Computed values

Task: estimate the r2SCAN+rVV10 result for In-substituted rutile TiO2 with interstitial lithium (8-f.u. supercell, 1 In_Ti, 1 Li_i) (lowest arrangement found, stress-free, space group P1) (remark: not checked against measurements).
Answer: O contribution to the valence band maximum 0.98, Ti-projected weight of the conduction band edge 0.94 and O-projected weight of the conduction band edge 0.05

Q: What does r2SCAN ΔSCF on r2SCAN+rVV10 geometries give for a C atom (in a molecule with no bond to the surface; bonded to H and 2 C; one of 5 alike) of intact adsorbed SiPh(OMe)3 on (101) face of alpha-cristobalite SiO2 carrying 4.9 hydroxyls per square nanometre as single silanols (coverage 0.61 per nm²) (remark: not checked against measurements)?
A: The core-level C 1s binding-energy shift (relative to C bonded to H and 2 C in gaseous SiPh(OMe)3, 1.39 and 1.39 Å from its heavy neighbours) is 0.77 eV, the initial-state part of the C 1s shift (relative to C bonded to H and 2 C in gaseous SiPh(OMe)3, 1.39 and 1.39 Å from its heavy neighbours) is 1.21 eV and the final-state (screening) part of the C 1s shift (relative to C bonded to H and 2 C in gaseous SiPh(OMe)3, 1.39 and 1.39 Å from its heavy neighbours) is -0.44 eV.

Task: estimate the r²SCAN result for a Zn atom (bonded to 4 O; 3.76 Å from the defect) at an O vacancy (charge 0; the missing O was bonded to 2 In and 2 Zn; nearest metals Zn at 1.6 Å, Zn at 1.7 Å, In at 1.9 Å, In at 2.6 Å and Ga at 3.4 Å) in a-InGaZnO (In:Ga:Zn = 2:1:2) (remark: not checked against measurements; a learned potential made the glass; with the core hole its sign may differ).
Answer: initial-state Zn 1s core-level binding energy shift relative to the Zn average in the defect-free film -0.27 eV and Zn 1s binding energy shift in the initial-state approximation, relative to the same atom without the defect -0.11 eV

Task: estimate the rev-vdW-DF2//r2SCAN+rVV10 result for the reaction O-H* + BCl3 → O-BCl2* + HCl (first ligand exchange) on amorphous InGaZnO4 with 6.9 OH per nm² (1.16 nm² cell) (remark: not checked against measurements; one patch of a glass that a learned potential made; other bonds change too).
Answer: ΔE_rxn (separated reactants → separated products) -0.90 eV

Task: estimate the scalar-relativistic r2SCAN result for an isolated pair of neutral O and Cs atoms (lowest electronic state found, positive if the Cs end is positive).
Answer: dipole moment at R = 1.1 Å 0.90 D, dipole moment at R = 1.2 Å 0.92 D, dipole moment at R = 1.3 Å 1.22 D, dipole moment at R = 1.4 Å 1.69 D, dipole moment at R = 1.5 Å 2.27 D and dipole moment at R = 1.6 Å 2.90 D

Task: estimate the transition-state theory on optB88-vdW//r2SCAN+rVV10 result for the reaction Hf(OtBu)4 → C16H35HfO4* + H* (by C-H scission; Hf(OtBu)4 = tetrakis(tert-butoxo)hafnium) at a full inhibitor layer of aniline (bound by aniline → C6H6N* + ½ H2; 5.4 per nm²) on clean Cu(111) (1.48 nm² cell, gas at 10 Pa) (remark: not checked against measurements; a surface atom is drawn up, over an unknown barrier; from a constrained structure, not a true saddle; the final products' energy is unknown; with estimated vibrations).
Answer: log10 of net reaction events per site per second at 150 °C, disregarding competing reactions -32.2, log10 of net reaction events per site per second at 250 °C, disregarding competing reactions -27.1 and log10 of net reaction events per site per second at 350 °C, disregarding competing reactions -23.6

Task: estimate the r²SCAN result for the Σ3 (441)/(225)[1-10] asymmetric tilt grain boundary in fcc Al.
Answer: minimum Al-Al internuclear distance 2.72 angstrom

Task: estimate the r²SCAN result for an O vacancy with added NH near the interface of amorphous SiO2 on amorphous InGaZnO4 (3.3 Å into the amorphous InGaZnO4 from interface 1) (remark: one site in one model; includes a wider rearrangement of the stack; a lower structure may be missing; not checked against measurements).
Answer: binding energy with respect to the gas-phase NH radical (positive when bound) for E_F at the conduction band edge of amorphous InGaZnO4 3.12 eV